With HSE06 hybrid DFT, we obtain for Si on Ga's site with added H near the interface of Al2O3 on cation-terminated In0.5Ga0.5As(001) (3.7 Å into the In0.5Ga0.5As from interface 1, the upper cation-terminated (001) face of In0.5Ga0.5As against Al2O3) (remark: one site in one model; not checked against measurements) a binding energy (positive if bound) relative to interstitial H 7.3 Å into the In0.5Ga0.5As (Fermi level at the CBM of In0.5Ga0.5As) of 0.44 eV.